Within r2SCAN meta-GGA, the (10-12) surface of Ca5Bi3O in P63/mcm is found to have an IP of 3.83 eV.
The (100) surface of YSbSe3 in Pnma was studied in r²SCAN+rVV10, where its IP equals 5.67 eV.
the Ba2CaMoO6 (110) surface in No. 225 was studied in r²SCAN+rVV10, where its IP equals 5.14 eV.
the CuCdInSe3 (110) surface in No. 122 was studied in r²SCAN+rVV10, where its IP equals 5.24 eV.
The (10-1) surface of AgAsO3 in P-1 was studied in r2SCAN meta-GGA, where its IP equals 5.79 eV.
the ordered Cd0.5Zn0.5Te (110) surface in No. 122 was studied in r2SCAN meta-GGA, where its IP equals 5.48 eV.
Within r²SCAN+rVV10, the AgPbBr3 (010) surface in No. 63 is found to have an IP of 6.62 eV.
the CaTiGeO5 (100) surface in No. 15 was studied in r2SCAN meta-GGA, where its IP equals 6.91 eV.
Within r²SCAN+rVV10, the RbNdS2 (10-14) surface in No. 166 (remark: 4f levels left out) is found to have an IP of 4.79 eV.
Within r2SCAN meta-GGA, the AgScW2O8 (010) surface in No. 13 is found to have an IP of 6.51 eV.
Within r²SCAN+rVV10, the PbTeO3 (100) surface in No. 76 is found to have an IP of 5.88 eV.
Within r²SCAN+rVV10, the SrCdSbH (11-20) surface in No. 156 is found to have an IP of 4.67 eV.